{"formula": "junction between MgSTe (Te content 12.5%) and Ge, coherently strained to (110)-oriented Ge", "xc": "HSE06 + spin-orbit coupling", "remark": "this method failed a lab check: barrier for electrons", "Ec(Ge) - Ec(MgS₀.₈₇₅Te₀.₁₂₅) [eV]": -0.451}
{"formula": "W (110) on top of CdF₂ (110) (fluorite type)", "xc": "r2SCAN+rVV10", "remark": "this method failed a lab check: a work of adhesion's change between two substrates", "ideal work of separation [J/m^2]": 1.95, "work of adhesion (capped at twice the metal surface energy) [J/m^2]": 1.95, "equilibrium contact angle [deg]": 120}
{"formula": "KNdS₂ (101̄4) (R3̄m) deposited on BaBiO₃ (010) (C2/m)", "xc": "r2SCAN+rVV10", "ideal work of separation [J/m^2]": 0.95, "minimum atom–atom distance between film and substrate [Å]": 1.68, "interfacial dipole [eV]": -0.01}
{"formula": "Hf₃Pb/HfO₂ interface", "xc": "r2SCAN", "remark": "a learned potential made the glass; this method failed a lab check: effective work function on HfO₂", "effective metal work function [eV]": 3.501}
{"formula": "Hf₀.₉Be₀.₁O₁.₉ in contact with GaN", "xc": "r2SCAN with hybrid band edges", "remark": "a learned potential made the glass", "valence band offset (barrier for holes) [eV]": 1.084}
{"formula": "largely disordered AlPd/ZrO₂ interface, with 2 interfacial O atoms per nm²", "xc": "r2SCAN with HSE06 band edges", "remark": "a learned potential made the glass; doubtful", "Schottky barrier height for holes [eV]": 3.958}
{"formula": "Ca/diamond (111) stack", "xc": "r2SCAN with HSE06 band edges", "remark": "this method failed its lab check", "Schottky barrier height for electrons [eV]": 4.00, "Schottky barrier height for holes [eV]": 1.30}
{"formula": "K₃OI (110) (Pm3̄m) covered by TiRu (110) (Pm3̄m)", "xc": "r2SCAN+rVV10 with HSE06 band edges", "remark": "this method failed a lab check: a barrier's change between two metals on one substrate", "Schottky barrier height for electrons [eV]": 1.82, "Schottky barrier height for holes [eV]": 0.54}
{"formula": "Cr (110) on top of MoN (101̄0) (δ-MoN type)", "xc": "r2SCAN+rVV10", "metal–substrate distance [Å]": 1.47}
{"formula": "Hf₀.₈B₀.₂O₁.₃₈N₀.₃₅ in contact with GaN", "xc": "r2SCAN", "remark": "a learned potential made the glass", "mass density of the insulator [g/cc]": 8.319, "relative permittivity of the insulating film at optical frequencies": 4.376}
{"formula": "R3m InSe(0001) on R-3c Al2O3(0001)", "xc": "r2SCAN+rVV10 with HSE06 band edges", "Ev(InSe) - Ev(Al₂O₃) [eV]": 1.60, "Ec(InSe) - Ec(Al₂O₃) [eV]": -5.47}
{"formula": "La₂Zr₂O₇ (110) (Fd3̄m)/ZnSe (110) (F4̄3m) heterojunction", "xc": "r2SCAN+rVV10 with HSE06 band edges", "Ev(La₂Zr₂O₇) - Ev(ZnSe) [eV]": -1.95, "Ec(La₂Zr₂O₇) - Ec(ZnSe) [eV]": 1.25}
{"formula": "NbIr/SiGe (100) stack", "xc": "r2SCAN with HSE06 band edges", "remark": "this method failed its lab check", "Schottky barrier height for electrons [eV]": 0.66, "Schottky barrier height for holes [eV]": 0.38}
{"formula": "BeTe (110) (F4̄3m)/ZnSiAs₂ (110) (I4̄2d) heterojunction, coincidence cell 3", "xc": "r2SCAN+rVV10", "remark": "this method missed its lab check", "Ev(BeTe) - Ev(ZnSiAs₂) [eV]": -0.06, "Ec(BeTe) - Ec(ZnSiAs₂) [eV]": 0.64}
{"formula": "PtZn/ZnO (0001) stack", "xc": "r2SCAN with HSE06 band edges", "remark": "this method failed its lab check", "Schottky barrier height for electrons [eV]": -0.51, "Schottky barrier height for holes [eV]": 3.01}
{"formula": "CaMg₂N₂ (0001) (P3̄m1)/InSe (0001) (P6̄m2) heterojunction", "xc": "r2SCAN+rVV10 with HSE06 band edges", "Ev(CaMg₂N₂) - Ev(InSe) [eV]": 0.90, "Ec(CaMg₂N₂) - Ec(InSe) [eV]": 3.10}
{"formula": "SrSi/Si (110) stack, with interfacial Ir", "xc": "r2SCAN with HSE06 band edges", "remark": "this method failed its lab check", "Schottky barrier height for electrons [eV]": 0.66, "Schottky barrier height for holes [eV]": 0.45}
{"formula": "Ti₃Al (0001) (P6₃/mmc) deposited on BaAl₂O₄ (0001) (P6₃22)", "xc": "r2SCAN+rVV10", "minimum atom–atom distance between film and substrate [Å]": 2.03, "interfacial dipole [eV]": 1.39}
{"formula": "Ca₂Ge (100) (Pnma) deposited on TeO₂ (101) (P4₁2₁2)", "xc": "r2SCAN+rVV10", "ideal work of separation [J/m^2]": 2.66, "minimum atom–atom distance between film and substrate [Å]": 2.24, "interfacial dipole [eV]": -3.09}
{"formula": "TiPt₈/6H-SiC (0001) stack", "xc": "r2SCAN with HSE06 band edges", "remark": "this method failed its lab check", "Schottky barrier height for electrons [eV]": 1.51, "Schottky barrier height for holes [eV]": 1.40}
{"formula": "BeAl₂O₄ (100) (Pnma) deposited on Bi₂O₂Te (112) (I4/mmm)", "xc": "r2SCAN+rVV10", "ideal work of separation [J/m^2]": 1.27, "minimum atom–atom distance between film and substrate [Å]": 1.81, "interfacial dipole [eV]": 0.48}
{"formula": "fluorine interstitial at the interface between In₀.₅Al₀.₅As and the InP(001) substrate", "case": "1.43·10¹⁴ at./cm²", "xc": "HSE06", "ΔE_seg (InP bulk → interface) [eV]": -0.72, "ΔE_seg (In₀.₅Al₀.₅As bulk → interface) [eV]": 0.01, "energy of partitioning from InP into In₀.₅Al₀.₅As [eV]": -0.72}
{"formula": "Au (111) on top of SrF₂ (111) (fluorite type)", "xc": "r2SCAN+rVV10", "remark": "this method failed a lab check: a work of adhesion's change between two substrates", "ideal work of separation [J/m^2]": 0.45, "work of adhesion (capped at twice the metal surface energy) [J/m^2]": 0.45, "equilibrium contact angle [deg]": 129}
{"formula": "HfS₂ (0001) (P3̄m1)/CaSnO₃ (0001) (R3̄) heterojunction", "xc": "r2SCAN+rVV10 with HSE06 band edges", "Ev(HfS₂) - Ev(CaSnO₃) [eV]": -0.52, "Ec(HfS₂) - Ec(CaSnO₃) [eV]": -3.48}